Computed values

At the DFT (LDA) level, a (010)-oriented CrB-type zirconium monosilicide surface (4.9 Å slab) shows a work function Φ of 3.15 eV.
According to DFT-PBE, a (001)-oriented cubic GaMo4S8 surface (14.7 Å slab) has a work function Φ of 5.05 eV.
At the DFT-PBE level, a freestanding sheet of IPTi in P3m1, trigonal (layer count 4) (remark: doubtful) shows a work function Φ of 3.69 eV.
At the DFT-r2SCAN level, a (101)-oriented IrZr2 surface in I4/mcm, tetragonal (10.6 Å slab) shows a work function Φ of 3.75 eV.
At the DFT-r2SCAN level, a thin (100)-oriented layer of AgAlCu (about 8 Å thick, with nickel in place of the outermost silver) shows a work function Φ of 4.34 eV.
Experiment gives NiSi2 (Fm-3m) a work function of 5.03 eV. According to DFT-PBE, the (111) surface of NiSi2 in Fm-3m (9.4 Å film) has a work function Φ of 4.51 eV.
According to PBE+D3(BJ), a sheet of TaMoSe4 in Cm (1 layer) has a work function Φ of 5.39 eV.
At the DFT-r2SCAN level, the (10-10) surface of TiNbRu4Al2 in R-3m (6.2 Å film) shows a work function Φ of 4.20 eV.
According to DFT-PBE, a (11-20) film of CoPd (about 8 Å thick, with Fe for the outermost Pd) has a work function Φ of 4.03 eV.
At the DFT (LDA) level, the (100) surface of RhAuPb4 in I422 (13.9 Å film) shows a work function Φ of 3.87 eV.
According to DFT-PBEsol, a (001)-oriented NaCl-type scandium monobismuthide surface (5.9 Å slab) has a work function Φ of 4.22 eV.
At the DFT-PBEsol level, a thin (11-20)-oriented layer of niobium(III) nitride (about 7 Å thick, with tantalum in place of the outermost niobium) shows a work function Φ of 4.54 eV.
At the PBE+D3(BJ) level, a thin (101)-oriented layer of copper monoxide (with a thickness of about 8 Å) shows a work function Φ of 5.53 eV.
At the DFT-PBE level, a (001)-oriented tungsten digermanide surface in I4/mmm, tetragonal (4.1 Å slab) shows a work function Φ of 4.51 eV.
At the DFT (LDA) level, a (110)-oriented C1b MnPtSb surface (8.8 Å slab) shows a work function Φ of 4.65 eV.
At the DFT-PBE level, a (111)-oriented L12 FePd3 surface in Pm-3m, cubic (11.2 Å slab) shows a work function Φ of 4.94 eV.
According to vdW-DF-cx, a (100)-oriented LaLiSb2 surface in P4/nmm, tetragonal (8.7 Å slab) has a work function Φ of 3.78 eV.
As measured, ZrN (Fm-3m) has a work function of 3.9 eV. At the DFT-PBEsol level, a (10-10)-oriented zirconium(III) nitride surface in P63/mmc, hexagonal (11.0 Å slab) shows a work function Φ of 4.04 eV.
According to DFT (LDA), a sheet of GeSb2S2Te2 in R3m (2 layers) (remark: doubtful) has a work function Φ of 6.23 eV.
At the DFT-PBE level, a (100)-oriented CaGa surface in Cmcm, orthorhombic (5.9 Å slab) shows a work function Φ of 3.00 eV.
In experiments on the (111) surface of Au (Fm-3m), the work function is 5.31 eV (fcc, (111) face). At the PBE+SOC level, a (111)-oriented fcc gold surface (11.7 Å slab) shows a work function Φ of 5.10 eV.
At the DFT-PBE level, a (010)-oriented Si2VY surface in Pmc21, orthorhombic (5.4 Å slab) shows a work function Φ of 3.34 eV.
According to PBE+D3(BJ), a freestanding sheet of AlInSe2Te in Cm, monoclinic (layer count 2) (remark: doubtful) has a work function Φ of 5.28 eV.
At the DFT-PBE level, a (010)-oriented Al4TaTi surface in Amm2, orthorhombic (5.9 Å slab) shows a work function Φ of 4.28 eV.